DFT results

* amorphous multicomponent oxide with In, Ga and Zn cations in a mole ratio of 5:1:3, In atom (bonded to 5 O; to 6 O without the defect; 2.17 Å from the defect) at an O vacancy (charge 0; the missing O was bonded to 3 In and 1 Zn; nearest metals Zn at 1.7 Å, In at 2.0 Å, In at 2.2 Å, In at 2.8 Å and Zn at 3.0 Å): r²SCAN (remark: such values missed their lab check, which had only other elements; a learned potential made the glass; it may ionize in a larger cell) ¹¹⁵In quadrupole coupling C_Q (eQV_zz/h) 139 MHz, EFG asymmetry parameter η 0.55
* Al_Ga-doped α-Ga₂O₃ (R-3c) at 3.12% Ga-site occupancy (1.3×10^21 cm^-3), neutral dopants in a periodic supercell, undoped r2SCAN lattice parameters, without SOC: HSE06 on r2SCAN geometries (remark: not checked against measurements) number of free carriers each dopant contributes to the host bands 0.00, calculated bandgap of the undoped material 4.616 eV, calculated occupied–unoccupied gap of the doped cell on the sampled k-grid 4.641 eV
* HfSiO₄ with an amorphous structure, reaction Si-O + NH3 → Si-NH2 + H-O of one molecule with one Si-O bond, lowest of all such bonds tested: rev-vdW-DF2 on r2SCAN+rVV10 geometries (remark: the same calculation in r2SCAN+rVV10 missed its lab check on reaction energies; a learned potential made the glass; the search is unsure in glasses with a metal) overall reaction energy from the free gas molecule and guest-free glass to the product (negative if downhill) -0.54 eV
* bare Co(0001), surface Co atom (bonded to 9 Co, and to C of the adsorbate; 0.2 Å above the adsorbate-free surface's top heavy atom; one of 3 alike) beside intact adsorbed tricarbonyl(1,3-cyclohexadiene)ruthenium, coverage 1.19 per nm²: r2SCAN ΔSCF on r2SCAN+rVV10 geometries (remark: its lab check passed, but had no case like this; about the mean of a spin-split line) Co 2p3/2 binding energy shift relative to the substrate peak -0.04 eV, ΔBE_initial(Co 2p3/2) vs. substrate peak -0.07 eV, final-state relaxation term in BE(Co 2p3/2) − BE(substrate Co 2p3/2) 0.03 eV